First-principles data

A neutral Cu vacancy in Mg4Rh2AuCu in R-3m (32-atom cell) was studied in r²SCAN+SOC, where its near-Fermi-level density of states (DOS, window half-width ≈ 0.4 eV) equals 0.353 states/eV per atom.
MgCu5 in R32, no. 155 was studied in EAM (force field), where its mean atomic volume equals 13.9 Å^3/atom.
A Hf-on-Zr substitution (Hf_Zr) (next to 3 N) in Zr3CN in R3m, no. 160 (1 in 21) was studied in LDA, where its near-Fermi-level density of states (DOS, window half-width ≈ 0.4 eV) equals 0.558 states/eV per atom.
Ti5Mn4Cu in P4/mmm, no. 123 was studied in PET-OMat-S (machine-learned potential), where its mean atomic volume equals 13.6 Å^3/atom.
Within HSE06, a neutral missing S atom (v_S) (4-fold site) in MgMnBi2S4Cl2 in C2/m, no. 12 (30-atom cell) (remark: not the ground state) is found to have a mean outward relaxation of the nearest neighbours around the defect of -0.043 Å and a largest atomic shift in the host crystal of 0.289 Å.
An Ir-on-Mg substitution (Ir_Mg) in wurtzite MgSe in P6_3mc, no. 186 (4.17% Ir) was studied in LDA, where its total spin magnetic moment of the cell equals 3 Bohr magnetons and its maximum site-projected spin moment equals 1.782 Bohr magnetons.
Within PBEsol, the (11-20) facet of CaYRh4Sn2 in P-6m2, no. 187 (6.7 Å film) is found to have a surface energy of 1.39 J/m².
Pt substituting for Cu in Ag3CuCo2Sn2 in R-3m (1 in 4) was studied in BEEF-vdW (remark: doubtful), where its total spin magnetic moment of the cell equals 4.479 Bohr magnetons.
Within r2SCAN, an Au-on-Pd substitution (Au_Pd) in CoPt2Pd in P4/mmm, no. 123 (1 in 8) (remark: doubtful) is found to have a total spin magnetic moment of the cell of 24.38 Bohr magnetons.
Within HSE06, a thin (001)-oriented layer of KNaZnSe2 (about 8 Å thick (on the ordered crystal's own axes), with O for the outermost Se) is found to have an electron affinity χ of 1.72 eV.
Within HSE06, a neutral Mg vacancy in Li2MgMnF6 in R3 (40-atom cell, from the pure elements) (remark: doubtful: it includes the strain energy of another functional's geometry) is found to have a defect formation energy of 7.64 eV.
A thin (110)-oriented layer of TiMo2 (about 11 Å thick, with Nb for the outermost Ti) was studied in SOGGA, where its E_vac − E_F equals 4.57 eV.